DFT results

Calculations on a single La ↔ Sn site swap in La2Sn2O7 pyrochlore (charge: 0) with r2SCAN yield an antisite pair formation energy (nearby sites) of 3.29 eV. Calculations on a single Cd ↔ Sn site swap in CdSnP2 chalcopyrite (charge: 0) with r²SCAN+rVV10 yield an antisite pair formation energy (nearby sites) of 0.97 eV. With r2SCAN, we obtain for a single Al ↔ Mn site swap in low-temperature Mn4Al11 (charge: 0) an antisite pair formation energy (nearby sites) of 1.04 eV. Calculations on a single Gd ↔ La site swap in LaGdHf2O7 (Imma, #74) (charge: 0) with r2SCAN yield an antisite pair formation energy (nearby sites) of -0.03 eV. With r2SCAN, we obtain for a single B ↔ Mn site swap in Mn3B4 (Immm, #71) (charge: 0) an antisite pair formation energy (nearby sites) of 5.63 eV. With r²SCAN+U, we obtain for a single B ↔ Co site swap in Co2B2O5 (P-1, #2) (charge: 0) (remark: ends as another defect, in which an exchanged atom lies far from the site that it was given) an antisite pair formation energy (nearby sites) of 3.09 eV. Calculations on a single Pt ↔ Si site swap in Fe3C-type Pt3Si (charge: 0) with r2SCAN yield an antisite pair formation energy (nearby sites) of 1.89 eV. With r2SCAN, we obtain for a single Ti ↔ Zr site swap in Ba2ZrTiO6 (Fm-3m, #225) (charge: 0) an antisite pair formation energy (nearby sites) of 0.25 eV.